First-principles data

crystal & space group & method & net spin moment [Bohr magnetons per atom] \\
\hline
Tl$_3$Cu$_2$MgF$_9$ & P4/mmm & DFT-r2SCAN & 0.13 \\